DFT results

According to PBEsol on rescaled r²SCAN geometries, the V_Si–P complex in zirconium silicide (ZrSi2) (Cmcm) (energetically most favorable Si site, P adjacent to 2 Si and 6 Zr) (remark: not checked against measurements) has a ZPE-uncorrected E_bind(P_i–vacancy) with attraction taken as positive of 4.19 eV and a zero-point-corrected vacancy binding energy E_bind of interstitial P (ZPE from r2SCAN, positive when binding is favorable) of 4.18 eV.
At the RPBE on rescaled r²SCAN geometries level, the V_Mo–P complex in Mo3Al intermetallic (Pm-3n) (P coordinated by 11 Mo and 1 Al, one Al displaced from its lattice site onto the Mo sublattice) (remark: not checked against measurements) shows a ZPE-uncorrected E_bind(P_i–vacancy) with attraction taken as positive of 6.20 eV and a zero-point-corrected vacancy binding energy E_bind of interstitial P (ZPE from r2SCAN, positive when binding is favorable) of 6.23 eV.